r2SCAN+rVV10 predicts that ScI3 (space group P21/c) has a magnetization M of 0.00 μB/atom. r2SCAN+U gives Ni3TiO5 (space group P6_3/mmc, no. 194) an enthalpy of formation of -1.59 eV per atom. DFT (r2SCAN) predicts that V8Ru16ZnGe7 (space group Fm-3m, no. 225) has an average volume per atom of 13.3 Å³/atom. r2SCAN+rVV10 gives Bi2CuInO6 (space group P2/m, no. 10) an enthalpy of formation of -1.25 eV per atom. DFT (r2SCAN) gives a (0001)-oriented surface of Na2MgSc2Te5 (space group P3m1, no. 156) a specific surface energy of 0.44 J/m2. r2SCAN+U predicts that Ca8Ti5Re3O24 (space group P-1, no. 2) has an energy gain ΔE of the lowest spin order identified, collinear or noncollinear, vs. the candidate's own order of 7.4 meV per magnetic atom, a stabilisation energy of non-collinear magnetic order at fixed crystal structure of 7.5 meV per magnetic atom, a noncollinear (NCL) energy gain ΔE vs. the lowest collinear (CL) state of 7.4 meV per magnetic atom, an energy gain of noncoplanar order over the lowest coplanar or collinear state of 0.0 meV per magnetic atom and a ΔE = E(FM) − E(lowest order, noncollinear included) of 72 meV per magnetic atom. r2SCAN+rVV10 predicts that LaAgMgSe3 (space group R3m, no. 160) has an average volume per atom of 27.6 Å³/atom. DFT-PBEsol predicts that the (0001) surface of TiTaNb3Te2Se6 (space group P63/mmc) has a work function φ of 3.63 eV.